Computed values

We ran HSE06+D3 on SnReO3 (R-3) (temperature: 300) and found that its lattice thermal conductivity along the c axis at 300 K (BTE, HSE06) is 4.50 W m⁻¹ K⁻¹.
When TlPbCuGeO4 (P21/c) (temperature: 300) is calculated with HSE06 hybrid DFT, the lattice thermal conductivity along the c axis at 300 K (BTE, HSE06) is 0.28 W m⁻¹ K⁻¹.
When BaSrScGaO5 (Cc) (temperature: 300) is calculated with HSE06 hybrid DFT, the lattice thermal conductivity along the c axis at 300 K (BTE, HSE06) is 2.70 W m⁻¹ K⁻¹.
When β-magnesium molybdate (C2/m) (temperature: 300) is calculated with HSE06 hybrid DFT, the lattice thermal conductivity along the c axis at 300 K (BTE, HSE06) is 2.10 W m⁻¹ K⁻¹.
We ran HSE06 hybrid DFT on HoCo3O6 (C2/m) (temperature: 300) and found that its lattice thermal conductivity along the c axis at 300 K (BTE, HSE06) is 16.59 W m⁻¹ K⁻¹.
When LiBaGa3N4 (P2/m) (temperature: 300) is calculated with HSE06 hybrid DFT, the lattice thermal conductivity along the c axis at 300 K (BTE, HSE06) is 2.65 W m⁻¹ K⁻¹.
When Zn2NiO4 (P4122) (temperature: 300) is calculated with HSE06 hybrid DFT, the lattice thermal conductivity along the c axis at 300 K (BTE, HSE06) is 15.99 W m⁻¹ K⁻¹.
We ran HSE06 hybrid DFT on GaAlN2 (P3m1) (temperature: 300) and found that its lattice thermal conductivity along the c axis at 300 K (BTE, HSE06) is 140.43 W m⁻¹ K⁻¹.